At the r²SCAN level, Ge impurity at the Σ7 (21-30)[0001] symmetric tilt grain boundary in hexagonal close-packed Ru (solute concentration at the boundary of 1 atom/0.61 nm²) (remark: not checked against measurements; the host has moments that may be an artifact) shows a ΔE_seg,FS from substitutional bulk Ru, minimum-energy site on either fracture surface, negative if bound of -2.40 eV.